According to r2SCAN, HfAl3Si [Pmma] has a mass density of 5.88 g cm⁻³, an E_compound − E_competing phases of 49 meV atom⁻¹, an E_coh per atom of 4.66 eV/atom and a total density of states (TDOS) at EF of 0.34 per eV per atom. At the r2SCAN+rVV10 level, Zr2AlSe6 [P1, #1] shows a mass density of 4.82 g cm⁻³, an E_compound − E_competing phases of 55 meV atom⁻¹, an E_coh per atom of 4.83 eV/atom and a total density of states (TDOS) at EF of 0.11 per eV per atom.